DFT results

When the gas-phase oxidative addition RuCl4 + H2 → RuH2Cl4 is calculated with ωB97M-V//ωB97X-D3(BJ) (remark: this method missed its lab check on transition metals' reaction enthalpies; a ground state's spin is unsure; a structure keeps a stray imaginary mode; spin-contaminated; a species has a lower, rearranged form; the bond is only partly broken in the product), the Δ<sub>r</sub>H(298 K) is 108.1 kJ/mol, the ΔG of reaction at 100 °C and 1 bar is 148.2 kJ/mol, the ΔG of reaction at 200 °C and 1 bar is 158.7 kJ/mol, the ΔG of reaction at 300 °C and 1 bar is 169.0 kJ/mol and the ΔG of reaction at 400 °C and 1 bar is 179.2 kJ/mol. We ran ωB97M(2)//PBE0-D3(BJ) on the gas-phase reaction YCp3 + HF → YCp2F + CpH (remark: not checked against measurements) and found that its ΔH<sub>rxn</sub> at 298 K is -33.7 kJ/mol. When the gas-phase reaction Hf(MeCp)2(CH3)2 + Si(OH)(NH2)3 → Hf(OSi(NH2)3)(MeCp)(CH3)2 + MeCpH (second reactant: a molecular model of a silanol on nitride; surface modeled: silicon nitride; MeCpH: 1-methylcyclopentadiene) is calculated with r2SCAN-D4//ωB97X-D3(BJ) (remark: not checked against measurements), the Δ<sub>r</sub>H(298 K) is -13.4 kJ/mol. We ran PBE0-D3(BJ)//ωB97X-D3(BJ) on the bimolecular gas-phase exchange SnCl<sub>4</sub> + AlH<sub>3</sub> → SnHCl<sub>3</sub> + AlH<sub>2</sub>Cl (remark: not checked against measurements) and found that its Δ<sub>r</sub>H(298 K) is -94.3 kJ/mol. When the gas-phase reaction Mg(OtBu)2 + NH3 → Mg(NH2)(OtBu) + tBuOH is calculated with ωB97M(2)//PBE0-D3(BJ) (remark: not checked against measurements), the ΔH<sub>rxn</sub> at 298 K is 58.6 kJ/mol. We ran ωB97M-V//PBE0-D3(BJ) on the gas-phase reaction SiF3N(CH3)2 → SiF3N(CH2)(CH3) + H (remark: not checked against measurements) and found that its Δ<sub>r</sub>H(298 K) is 391.0 kJ/mol. When the gas-phase reaction GeH3(OSiMe3) → GeH2 + SiMe3(OH) is calculated with CCSD(T)//PBE0-D3(BJ) (remark: not checked against measurements), the ΔH<sub>rxn</sub> at 298 K is 182.3 kJ/mol. When the addition channel of the gas-phase CrO<sub>2</sub>Cl<sub>2</sub> + NH<sub>3</sub> reaction leading to CrO(NH<sub>2</sub>)(OH)Cl<sub>2</sub> is calculated with ωB97M-V//ωB97X-D3(BJ) (remark: not checked against measurements; a species has a lower, rearranged form), the Δ<sub>r</sub>H(298 K) is 86.9 kJ/mol, the ΔG of reaction at 100 °C and 1 bar is 140.0 kJ/mol, the ΔG of reaction at 200 °C and 1 bar is 154.2 kJ/mol, the ΔG of reaction at 300 °C and 1 bar is 168.1 kJ/mol and the ΔG of reaction at 400 °C and 1 bar is 181.8 kJ/mol. When the gas-phase reaction ZnH(NMe2) → ZnH2 + MeN=CH2 is calculated with ωB97M(2)//PBE0-D3(BJ) (remark: not checked against measurements), the ΔH<sub>rxn</sub> at 298 K is 109.9 kJ/mol. When the gas-phase oxygen transfer MoCp2 + N2O → MoOCp2 + N2 is calculated with PBE0-D3(BJ)//ωB97X-D3(BJ) (remark: the same calculation in ωB97M-V missed its lab check on transition metals' reaction enthalpies), the Δ<sub>r</sub>H(298 K) is -303.3 kJ/mol. When the gas-phase reaction Hf(OiPr)4 + H2O → Hf(OH)(OiPr)3 + iPrOH is calculated with ωB97M(2)//PBE0-D3(BJ) (remark: not checked against measurements), the ΔH<sub>rxn</sub> at 298 K is 14.0 kJ/mol. We ran PW6B95-D3(BJ)//ωB97X-D3(BJ) on the bimolecular gas-phase exchange Pt(CH<sub>3</sub>)<sub>2</sub>(CO)<sub>2</sub> + SiH<sub>2</sub>Cl<sub>2</sub> → Pt(CH<sub>3</sub>)Cl(CO)<sub>2</sub> + SiH<sub>2</sub>ClCH<sub>3</sub> (remark: not checked against measurements) and found that its Δ<sub>r</sub>H(298 K) is -15.4 kJ/mol.